V_Hf (q = 0) (11-fold site) in Hf6NiSe2 (space group P31m, No. 157) (27-atom host supercell, chemical potentials taken from the elemental phases) was studied in DFT (r2SCAN), where its formation energy equals 1.49 eV.

Within HISS, a (100) surface slab of CoNiPt2 (film thickness ca. 9 Å, Miller indices {110} referred to the underlying tetragonal lattice) is found to have a calculated band gap of 0.00 eV.

Ba2O7Si2Zn (space group C2/c, No. 15) was studied in mBEEF, where its calculated widest gap near the Fermi level equals 5.081 eV and its calculated gap between filled and empty levels equals 5.081 eV.

The (100) surface of BaPdGe3 (space group I4mm) (4.5 Å film) was studied in HSE12s (remark: doubtful), where its work function equals 3.68 eV.

Within rVV10, a two-dimensional crystal of BiTe2 (space group C2/m, No. 12) (2-layer) (remark: doubtful) is found to have an ionization energy of 4.70 eV.

Within DFT-PBEsol, ClHLi2 (space group R-3m, No. 166) is found to have an elastic Debye temperature of 520.1 K.

Within DFT-PBEsol, a (010) surface slab of Al4AuBa2Pt (thickness ≈ 8 Å, indices referred to the ordered cell) is found to have a density of states within about 0.2 eV of the Fermi level of 0.564 states/eV per atom.

Within hybrid DFT (HSE06), the (110) surface of Sc4CoNi3 (space group P4/mmm) (6.6 Å film) is found to have a calculated band gap of 0.00 eV.